DFT results

Crystal  Symmetry  System  Theory  Result
monoclinic HfZr2Pd4As4  Pm  -  TPSS  density of states within about 0.4 eV of the Fermi level 0.239 states/eV per atom
rhombohedral VSb3Te8  R-3m  -  r²SCAN+D3(BJ)  density of states within about 0.4 eV of the Fermi level 0.531 states/eV per atom; spin polarisation near the Fermi level 5.88 %; largest spin moment on one atom 1.854 μB
rhombohedral MnRuRhGa  R3m  P = 12 GPa  DFT (LDA)  density of states within about 0.4 eV of the Fermi level 0.648 states/eV per atom; largest spin moment on one atom 2.853 μB
trigonal Zr4S2Se5Te  P3m1  under biaxial strain of +0.75% in the (0001) plane  r²SCAN+rVV10  density of states within about 0.4 eV of the Fermi level 0.209 states/eV per atom
trigonal Mn2Co3In  P-3m1  -  SOGGA  density of states within about 0.4 eV of the Fermi level 0.823 states/eV per atom; spin polarisation near the Fermi level 52.42 %; largest spin moment on one atom 2.852 μB
Zr5Sn4  P63/mcm  -  rSCAN  density of states within about 0.4 eV of the Fermi level 0.530 states/eV per atom
RuCoNi2Si8  R-3m  at 12 GPa  DFT-HSE06  density of states within about 0.4 eV of the Fermi level 0.192 states/eV per atom
orthorhombic V11Co  Immm  -  DFT-PBEsol  density of states within about 0.4 eV of the Fermi level 1.262 states/eV per atom; shear modulus (Hill average) 49.97 GPa; Young's modulus (Hill average) 138.7 GPa; Poisson's ratio (Hill average) 0.388; longitudinal speed of sound in a polycrystal 6.326 km/s; transverse speed of sound in a polycrystal 2.711 km/s